DFT results

| compound | space group | theory | result |
|---|---|---|---|
| FeO(SO4) | C2/c | r2SCAN+U | shear modulus 37.7 GPa; Young's modulus E 93.7 GPa; Poisson ratio (ν) 0.24; volumetric mass density 3.42 g/cm³; incompressibility K 59.1 GPa; universal anisotropy index A^U 1.4 |
| Yb3P2S8 | No. 164 | r2SCAN+rVV10 | interband imaginary permittivity ε″ at 0.5 eV 7.8; interband imaginary permittivity ε″ at 0.75 eV 5.1; interband imaginary permittivity ε″ at 1 eV 4.1; interband imaginary permittivity ε″ at 1.25 eV 1.0; interband imaginary permittivity ε″ at 1.5 eV 0.61; interband imaginary permittivity ε″ at 2 eV 1.7 |
| CrNi2Ru | No. 59 | r²SCAN | Cr 3d PDOS per atom integrated over occupied states 5.0; centroid of the occupied Cr 3d PDOS (E_F = 0) -2.50 eV; Ni 3d PDOS per atom integrated over occupied states 8.8; centroid of the occupied Ni 3d PDOS (E_F = 0) -2.19 eV; Ru 4d PDOS per atom integrated over occupied states 7.3; centroid of the occupied Ru 4d PDOS (E_F = 0) -3.34 eV |
| Y3Ir8Cu | No. 160 | r²SCAN | absorptive part ε_2 of the interband dielectric function averaged from 800 to 2500 nm 63 |